1. Cd2 Mg1 O3 S1 Zn1 (space group Pm): MACE-MPA-0 (machine-learned potential) volume 16.3 Å³ per atom
2. CsCaP (space group P4/nmm), +1% biaxial strain in the (001) plane, other dimensions held: BEEF-vdW energy relative to the unstrained cell 1.051 meV/atom, mean in-plane stress, positive in tension 0.509 GPa